Calculations on ZrI₂ (Pmn2₁) with r2SCAN meta-GGA yield a density of 5.61 g/cm³, an energy above competing phases of -31 meV/atom and a cohesive energy of 3.77 eV/atom.
With r2SCAN meta-GGA, we obtain for FeAu7 (Fm-3m) a density of 17.36 g/cm³, an energy above competing phases of 76 meV/atom, a cohesive energy of 3.50 eV/atom and a states at Fermi level of 0.38 per eV per atom.
Calculations on β-NaFeO2-type ZnGeN₂ with r2SCAN meta-GGA yield a density of 6.05 g/cm³, an energy above competing phases of -231 meV/atom and a cohesive energy of 4.04 eV/atom.
Calculations on Sc₄BiS₂ (Cmcm) with r2SCAN meta-GGA yield a density of 5.15 g/cm³, an energy above competing phases of 9 meV/atom, a cohesive energy of 4.96 eV/atom and a states at Fermi level of 0.38 per eV per atom.
Measurements on SnSe (Pnma) find a density of 6.18 g/cm³ (theoretical (fully dense) density). Calculations on rock-salt SnSe with HSEsol yield a density of 6.27 g/cm³ and an energy above competing phases of 38 meV/atom.
With HSE06 hybrid DFT, we obtain for MoRu₂Zn (Fm3̄m) a density of 10.90 g/cm³ and an energy above competing phases of -72 meV/atom.
With r2SCAN meta-GGA, we obtain for spinel MgNi₂O₄ a density of 4.95 g/cm³, an energy above competing phases of 45 meV/atom, a cohesive energy of 4.79 eV/atom and a states at Fermi level of 0.53 per eV per atom.
Calculations on RhVO₄ (I4₁md) with r²SCAN+U yield a density of 5.95 g/cm³ and an energy above competing phases of 20 meV/atom.